r2SCAN meta-GGA predicts that the (331) surface plane of Er-Nb-Ru compound ErNbRu2 (Fm-3m) has a specific surface energy of 2.18 J/m2.
r²SCAN+rVV10 gives NF3 (P-3) a total magnetic moment per atom of 0.00 Bohr magnetons per atom.
r²SCAN's bands fitted to HSE06's (with spin-orbit coupling) predicts that AcP (actinium phosphide) (Fm-3m) (temperature: 600, bands: hse06, carriers: electrons, doping: 19) has a HSE06+SOC band gap of the bands used of 0.45 eV.
r2SCAN meta-GGA gives the (170) surface plane of Ca-Rh-Sn compound CaRhSn2 (Cmcm) a work function Φ of 3.39 eV.
r2SCAN meta-GGA predicts that Al2Ti3Si2O13 (P312) (temperature: 300) has a lattice thermal conductivity along [001] at room temperature obtained by solving the BTE with r2SCAN force constants of 6.55 W m⁻¹ K⁻¹.
r²SCAN+rVV10 predicts that Y3P2Te (P-3m1) has a total magnetic moment per atom of 0.00 Bohr magnetons per atom.
r²SCAN+U predicts that IrV7O16 (Cmmm) has a V/N of 10.0 A^3/atom.
r²SCAN+rVV10 predicts that CsW(O2)F5 (C2) has a V/N of 16.8 A^3/atom.
r²SCAN+rVV10 gives AgTe4 (silver telluride) (C2) a total magnetic moment per atom of 0.00 Bohr magnetons per atom.
r2SCAN meta-GGA gives Cs4Zn7Ga3Sb13 (cesium zinc gallium antimonide) (R3c) a total magnetic moment per atom of 0.00 Bohr magnetons per atom.
r2SCAN meta-GGA gives BeGaNS (Pca21) a shear modulus of elasticity of 90 GPa and a modulus of elasticity in tension of 221 GPa.
HSE06 hybrid DFT gives Be5Te4Se (R3m) (temperature: 300) a highest principal lattice thermal conductivity at room temperature from the Peierls–Boltzmann equation with the HSE06 hybrid functional of 55.46 W m⁻¹ K⁻¹, an average isotopically pure lattice thermal conductivity at room temperature (BTE, HSE06) of 75.33 W m⁻¹ K⁻¹, a HSE06-BTE ratio of four-phonon to total scattering for heat-conducting modes at room temperature of 7.9 %, a thermal-conductivity-weighted median phonon mean free path at room temperature from HSE06 BTE calculations of 147.0 nm, a κ_L along a at room temperature (HSE06, BTE) of 55.46 W m⁻¹ K⁻¹ and a lattice contribution to the thermal conductivity along b at room temperature (Boltzmann transport, HSE06 hybrid functional) of 55.46 W m⁻¹ K⁻¹.